When Ti_Al-Zr_Al in AlN (charge 0, spin 1, about Cs symmetry, nucleus: Al with 4 N at 1.86 to 1.89 Å, 5.46 Å from the atom with the most spin, mean of 2 alike) is calculated with DD-PBE0 on HSE06 geometries (remark: the ground state is unsure), the ²⁷Al quadrupolar coupling constant is -2.07 MHz and the Voronoi spin population of the atom is 0.004 electrons.
We ran DD-PBE0 on HSE06 geometries on C_O-Ca_Al in alpha-Al2O3 (charge 0, spin 1/2, about C1 symmetry, nucleus: Al with 5 O at 1.85 to 1.99 Å and 1 C at 2.14 Å, 2.14 Å from the atom with the most spin) (remark: this charge is never the stable one) and found that its ²⁷Al quadrupolar coupling constant is -3.10 MHz and its Voronoi spin population of the atom is 0.047 electrons.